{"formula": "ordered La2Hf1.5Ti0.5O7", "sg": "R-3m, No. 166", "xc": "PW91", "average volume per atom [Å³ per atom]": 14}
{"formula": "HfNbSi8W4Zr2", "sg": "Pm, No. 6", "xc": "r2SCAN meta-GGA", "average distance between Hf and its 7 nearest neighbours [Å]": 2.672, "average distance between Nb and its 7 nearest neighbours [Å]": 2.693}
{"formula": "SnPtS4", "sg": "Imma", "case": "neutral S-on-Pt antisite, 24-atom cell, from the pure elements", "xc": "SCAN", "remark": "doubtful: it includes the strain energy of another functional's geometry", "defect formation energy [eV]": 3.5}
{"formula": "Ru-Co-Al compound RuCoAl2", "sg": "P4/mmm, No. 123", "case": "(110) slab, 4.1 Å film", "xc": "DFT (PBE)", "work function Φ [eV]": 4.7}
{"formula": "As4BiGa4In4Sb3", "sg": "R3m, No. 160", "xc": "DFT-LDA", "formation energy per atom [eV/atom]": -0.2}
{"formula": "rutile O2Ti", "sg": "P42/mnm, No. 136", "case": "(100) slab, 7.0 Å film", "xc": "DFT-LDA", "computed band gap [eV]": 2.0, "expt.": "bulk O2Ti (rutile, P42/mnm): band gap = 3.0 eV"}
{"formula": "BiSSbTe2", "sg": "R3m, No. 160", "case": "two-dimensional crystal, 1 layer", "xc": "MS2", "remark": "doubtful: it includes the strain energy of another functional's geometry", "formation energy per atom [eV/atom]": -0.1}
{"formula": "AsPPd2Sr", "sg": "I4mm, No. 107", "case": "neutral As_{P}, 25-atom cell, from the pure elements", "xc": "r2SCAN meta-GGA", "defect formation energy [eV]": 0.1}
{"formula": "rhenium telluride (ReTe2)", "sg": "Pa-3, No. 205", "xc": "DFT (PBE)", "remark": "doubtful", "electronic DOS in a window of about ±0.4 eV centered on the Fermi energy [states/eV per atom]": 0.986}
{"formula": "hafnium tin nitride (Hf3Sn3N8)", "sg": "R-3m, No. 166", "case": "neutral V_{Sn} (6-fold site), 28-atom cell, from the pure elements", "xc": "PET-OMat-S (machine-learned potential)", "defect formation energy [eV]": 6.6}
{"formula": "Nb2AsP", "sg": "Imm2", "xc": "WC", "remark": "doubtful", "electronic DOS in a window of about ±0.2 eV centered on the Fermi energy [states/eV per atom]": 0.177, "average Fermi velocity [10⁵ m/s]": 3.093}
{"formula": "ordered Sc0.4In0.2Al0.2Ga0.2N", "sg": "Imm2, No. 44", "xc": "r2SCAN meta-GGA", "computed band gap [eV]": 1.9}